First-principles data

Compound  Space group  Case  Theory  Result
MnAl2Ge  Cmcm  ferromagnetic (001) planes stacked antiferromagnetically  DFT-PBEsol  mean atomic volume 14.4 Å³ per atom
Pb3P2Se6  P-3  -2% strain applied along the [1-100] axis  DFT-PBEsol  mean atomic volume 27.7 Å³ per atom
TaVW2C3  R3m  -  DFT-PBEsol  density of states N(E) averaged over approximately EF ± 0.2 eV 0.452 states/eV per atom
Ca2BiI  Imma  -  DFT-PBEsol  energy relative to the R-3m ordering 26.02 meV/atom
Sc3HfCd4  P4/mmm  on the lattice of Sc3HfZn4  MACE-MPA-0 (machine-learned potential)  second-order elastic constant C44 108.6 GPa; Hill-averaged Poisson ratio 0.376
Sc4H11F  Cm  -  DFT-PBEsol  θD from the mean sound velocity 764.6 K
Rh3Ni7  C2/m  -  vdW-DF-cx  density of states N(E) averaged over approximately EF ± 0.2 eV 1.713 states/eV per atom; spin polarisation in the vicinity of the Fermi level -32.92 %; highest spin moment of any atom 0.637 μB
WCo4Ir4  Cm  -  DFT-PBEsol  mean bond length between the Ir site and its 12 nearest neighbours 2.612 Å
MoZrTi2O8  P422  pressure: 1.5 GPa  DFT-r2SCAN  mean atomic volume 10.1 Å³ per atom
Ce3Ni2B2N3  I4/mmm  +1% biaxial strain in the (001) plane  DFT-HSE06  density of states N(E) averaged over approximately EF ± 0.2 eV 0.555 states/eV per atom
CrRh4  I4/m  (001) in-plane biaxial strain of -2%  DFT-PBEsol  net magnetization 0.24 Bohr magnetons per atom
RbB3S5  P1  -  DFT-HSE06  calculated energy gap 3.60 eV
Nb4Ga3  P6/mmm  +0.5% uniaxial strain along [1-100]  DFT-r2SCAN  average Poisson strain -0.147 %
CaBiF6  P-3  -  DFT-PBEsol  density of states N(E) averaged over approximately EF ± 0.4 eV 0.843 states/eV per atom; energy relative to the R-3 ordering 115.2 meV/atom
C6H2F4O2  P21/c  (010) plane strained biaxially by +3%, remaining dimensions unchanged  GLLB-SC  electron band mass 0.77 m₀
Li5PTe  P4/mmm  -  HSE12  calculated Eg (direct) 2.632 eV